DFT results

formula & symmetry & theory & electron effective mass [m_e] \\
\hline
tetragonal At$_{2}$Cl$_{2}$Cs$_{2}$Pb & I4/mmm, no. 139 & r²SCAN+rVV10 & 0.41 \\